Calculated properties

| formula | system | functional | remark | result |
|---|---|---|---|---|
| amorphous InGaZnO4 (cooled at 3 K/ps) | O atom (bonded to 3 In and 1 Zn; 3.32 Å from the defect) at an O vacancy (charge 0; the missing O was bonded to 2 In and 1 Zn; nearest metals In at 1.8 Å, In at 1.9 Å, Zn at 2.0 Å, Ga at 3.0 Å and Zn at 3.4 Å) | HSE06 on r²SCAN geometries | such values missed their lab check; a learned potential made the glass | ¹⁷O C_Q -2.68 MHz |
| amorphous In-Ga-Zn oxide (In:Ga:Zn = 2:1:1) | O atom (bonded to 3 In and 1 Ga at 1.84 to 2.53 Å), defect-free, quenched sample 6 | r²SCAN with semicore states | such values missed their lab check; a learned potential made the glass | ¹⁷O C_Q 3.52 MHz |
| amorphous In-Ga-Zn oxide (In:Ga:Zn = 3:1:1) | O atom (bonded to 3 In and 1 Ga; 3.33 Å from the defect) at an O vacancy holding one H (charge -1; as H on metal; the missing O was bonded to 2 In and 2 Zn; nearest metals Ga at 1.6 Å, In at 1.6 Å, Zn at 2.1 Å, Ga at 3.2 Å and Zn at 3.4 Å) | DFT-r2SCAN | such values missed their lab check; a learned potential made the glass; it may ionize in a larger cell; metals trap two of the electrons, and in HSE06 such forms are almost never as stable as charge +1 | ¹⁷O C_Q -2.82 MHz; EFG asymmetry parameter η 0.67 |
| amorphous GaZnO_x (Ga/Zn = 2/1) | O atom (bonded to 3 Ga; 3.96 Å from the defect) at an O vacancy holding one H (charge -1; as H on metal; the missing O was bonded to 3 Ga; nearest metals Ga at 1.9 Å, Ga at 1.9 Å, Ga at 2.3 Å, Zn at 3.2 Å and Ga at 3.3 Å) | HSE06 on r²SCAN geometries | such values missed their lab check; a learned potential made the glass; metals trap two of the electrons, and in HSE06 such forms are almost never as stable as charge +1 | ¹⁷O C_Q 6.09 MHz |
| a-Ga2O3 | O atom (bonded to 3 Ga; 3.85 Å from the defect) at interstitial H (charge -1; as a hydroxyl; nearest metals Ga at 2.6 Å, Ga at 2.6 Å, Ga at 2.8 Å, Ga at 2.8 Å and Ga at 2.9 Å) | DFT-r2SCAN | such values missed their lab check; a learned potential made the glass; metals trap two of the electrons, and in HSE06 such forms are almost never as stable as charge +1 | ¹⁷O C_Q 6.15 MHz; EFG asymmetry parameter η 0.30 |
| a-InGaZnO (In:Ga:Zn = 4:1:1) | O atom (bonded to 2 In and 1 Zn; 3.72 Å from the defect) at interstitial H (charge +1; as a hydroxyl; nearest metals Zn at 2.4 Å, In at 2.5 Å, In at 2.6 Å, In at 2.7 Å and In at 2.7 Å) | LAK on r²SCAN geometries | such values missed their lab check; a learned potential made the glass | ¹⁷O C_Q 4.04 MHz |
| a-InGaZnO (In:Ga:Zn = 1:3:2) | O atom (bonded to 2 Ga and 1 Zn; 3.29 Å from the defect) at interstitial H (charge +1; as a hydroxyl; nearest metals Zn at 2.4 Å, Zn at 2.5 Å, Ga at 2.6 Å, Zn at 2.7 Å and In at 2.7 Å) | DFT-r2SCAN | such values missed their lab check; a learned potential made the glass; the sign means little, as η is near 1 | ¹⁷O C_Q -5.06 MHz; EFG asymmetry parameter η 0.95 |
| a-InGaZnO (In:Ga:Zn = 2:1:3) | O atom (bonded to 2 In and 2 Zn at 1.97 to 2.22 Å), defect-free quenched configuration #1 | HSE06 on r²SCAN geometries | such values missed their lab check; a learned potential made the glass | ¹⁷O C_Q -2.57 MHz |
| amorphous In2O3 | O atom (bonded to 3 In; 3.21 Å from the defect) at an O vacancy (charge +2; the missing O was bonded to 4 In; nearest metals In at 2.3 Å, In at 2.5 Å, In at 2.5 Å, In at 2.6 Å and In at 3.1 Å) | HSE06 on r²SCAN geometries | such values missed their lab check; a learned potential made the glass | ¹⁷O C_Q 4.72 MHz |
| a-InGaZnO (In:Ga:Zn = 3:1:2) | O atom (neighbours Zn at 1.94 Å (which has 3 O), Zn at 1.97 Å (4 O), Zn at 1.99 Å (4 O), Zn at 2.00 Å (4 O); 3.18 Å from the defect) at an O vacancy (charge 0; the missing O was bonded to 1 In, 1 Ga and 2 Zn; nearest metals Ga at 1.8 Å, Zn at 1.9 Å, Zn at 2.4 Å, In at 2.5 Å and In at 3.4 Å) | DFT-r2SCAN | such values missed their lab check; a learned potential made the glass | ¹⁷O C_Q -1.32 MHz; EFG asymmetry parameter η 0.60 |
| amorphous InGaO_x (In/Ga = 1/5) | O atom (bonded to 3 Ga; to 1 In and 2 Ga without the defect; 2.70 Å from the defect) at interstitial H (charge -1; as a hydroxyl; nearest metals Ga at 2.4 Å, Ga at 2.7 Å, In at 2.7 Å, Ga at 2.9 Å and Ga at 3.6 Å) | DFT-r2SCAN | such values missed their lab check; a learned potential made the glass; metals trap two of the electrons, and in HSE06 such forms are almost never as stable as charge +1; includes a lasting rearrangement of the glass | ¹⁷O C_Q 5.04 MHz; EFG asymmetry parameter η 0.09 |
| a-InGaZnO (In:Ga:Zn = 1:2:1) | O atom (bonded to 1 In, 2 Ga and 1 Zn at 1.91 to 2.14 Å), defect-free quenched configuration #4 | DFT-r2SCAN | such values missed their lab check; a learned potential made the glass | ¹⁷O C_Q -2.71 MHz; EFG asymmetry parameter η 0.43 |
| a-InGaZnO (In:Ga:Zn = 10:1:1) | O atom (bonded to 4 In at 2.11 to 2.21 Å), defect-free quenched configuration #4 | HSE06 on r²SCAN geometries | such values missed their lab check; a learned potential made the glass | ¹⁷O C_Q 1.91 MHz |
| amorphous InZnO_x (In/Zn = 5/1) | O atom (bonded to 3 In and 1 Zn at 2.01 to 2.28 Å), defect-free quenched configuration #1 | DFT-r2SCAN | such values missed their lab check; a learned potential made the glass | ¹⁷O C_Q -3.20 MHz; EFG asymmetry parameter η 0.61 |
| amorphous GaZnO_x (Ga/Zn = 1/2) | O atom (bonded to 2 Ga and 1 Zn; 2.88 Å from the defect) at interstitial H (charge -1; as a hydroxyl; nearest metals Zn at 2.4 Å, Ga at 2.5 Å, Zn at 2.5 Å, Zn at 2.5 Å and Ga at 3.0 Å) | HSE06 on r²SCAN geometries | such values missed their lab check; a learned potential made the glass; metals trap two of the electrons, and in HSE06 such forms are almost never as stable as charge +1 | ¹⁷O C_Q 5.32 MHz |
| a-InGaZnO (In:Ga:Zn = 2:2:1) | O atom (bonded to 3 In at 2.06 to 2.11 Å), defect-free quenched configuration #7 | LAK on r²SCAN geometries | such values missed their lab check; a learned potential made the glass | ¹⁷O C_Q 3.95 MHz |
| amorphous InGaO_x (In/Ga = 3/1) | O atom (bonded to 3 In; to 4 In without the defect; 3.52 Å from the defect) at interstitial H (charge +1; as a hydroxyl; nearest metals In at 2.7 Å, In at 2.8 Å, In at 2.8 Å, Ga at 3.0 Å and In at 3.2 Å) | DFT-r2SCAN | such values missed their lab check; a learned potential made the glass; includes a lasting rearrangement of the glass | ¹⁷O C_Q 4.27 MHz; EFG asymmetry parameter η 0.58 |
| a-InGaZnO (In:Ga:Zn = 4:2:3) | O atom (bonded to 3 In and 1 Ga; 3.03 Å from the defect) at an O vacancy (charge 0; the missing O was bonded to 3 In and 1 Zn; nearest metals In at 1.9 Å, In at 2.2 Å, Zn at 2.3 Å, In at 2.3 Å and Zn at 3.2 Å) | DFT-r2SCAN | such values missed their lab check; a learned potential made the glass; it may ionize in a larger cell | ¹⁷O C_Q 2.37 MHz; EFG asymmetry parameter η 0.69 |
| a-InGaZnO (In:Ga:Zn = 5:1:3) | O atom (bonded to 2 In and 2 Zn; 3.21 Å from the defect) (the lower in coupling of 2 such) at an O vacancy holding one H (charge +1; as H on metal; the missing O was bonded to 3 In and 1 Zn; nearest metals Zn at 1.8 Å, In at 2.2 Å, In at 2.3 Å, In at 2.5 Å and In at 3.6 Å) | HSE06 on r²SCAN geometries | such values missed their lab check; a learned potential made the glass | ¹⁷O C_Q 3.22 MHz |
| amorphous In-Ga-Zn oxide (In:Ga:Zn = 1:3:6) | O atom (bonded to 1 In, 1 Ga and 1 Zn; 1.74 Å from the defect) at interstitial H (charge +1; as a hydroxyl; nearest metals Ga at 2.3 Å, Zn at 2.5 Å, In at 2.6 Å, In at 2.9 Å and Ga at 2.9 Å) | DFT-r2SCAN | such values missed their lab check; a learned potential made the glass; the sign means little, as η is near 1 | ¹⁷O C_Q 4.43 MHz; EFG asymmetry parameter η 0.92 |
| amorphous In-Ga-Zn oxide (In:Ga:Zn = 5:1:6) | O atom (bonded to 2 In and 1 Zn; 2.80 Å from the defect) at an O vacancy holding one H (charge +1; as H on metal; the missing O was bonded to 1 In, 1 Ga and 1 Zn; nearest metals Ga at 1.8 Å, In at 2.0 Å, Zn at 2.8 Å, In at 3.4 Å and Zn at 3.7 Å) | DFT-r2SCAN | such values missed their lab check; a learned potential made the glass | ¹⁷O C_Q 4.38 MHz; EFG asymmetry parameter η 0.58 |
| amorphous InZnO_x (In/Zn = 2/1) | O atom (bonded to 3 In; 3.18 Å from the defect) at interstitial H (charge +1; as a hydroxyl; nearest metals Zn at 2.3 Å, In at 2.6 Å, In at 2.6 Å, Zn at 2.6 Å and In at 2.9 Å) | LAK on r²SCAN geometries | such values missed their lab check; a learned potential made the glass | ¹⁷O C_Q 4.37 MHz |
| a-InGaZnO (In:Ga:Zn = 1:1:2) | O atom (bonded to 2 In and 1 Ga; 3.51 Å from the defect) at interstitial H (charge +1; as a hydroxyl; nearest metals Ga at 2.4 Å, Zn at 2.5 Å, Ga at 3.2 Å, In at 3.3 Å and In at 3.6 Å) | LAK on r²SCAN geometries | such values missed their lab check; a learned potential made the glass | ¹⁷O C_Q 5.56 MHz |
| amorphous In-Ga oxide (In:Ga = 1:1) | O atom (bonded to 3 In and 1 Ga at 1.87 to 2.30 Å), defect-free, quenched sample 1 | DFT-r2SCAN | such values missed their lab check; a learned potential made the glass | ¹⁷O C_Q -1.78 MHz; EFG asymmetry parameter η 0.87 |